First-principles data

InAlP2 [I-42d], -3% biaxial strain in the (001) plane
functional: LDA
mean atomic volume: 21.6 Å³/atom